According to VASP (PBE), MoC on 2.2 nm HfO2 and 1 nm SiO2, cap plane with 2 Sc, contact plane with 4 Ti has a Vth of -0.409 V, a log10(J_G) of -3.94 A/cm² and an effective work function of 3.82 eV.
At the r2SCAN meta-GGA level, 4H-SiC + 4 C − 1 Si (charge −2, config. 398179) shows an energy difference ΔE with respect to the starting configuration of -9.52 eV.
At the optB86b-vdW level, 3R-NbS2 shows a magnetization M of 0.00 μB/atom.
According to DFT (PBE), KPt [P63/mmc] has a magnetization M of 0.00 μB/atom.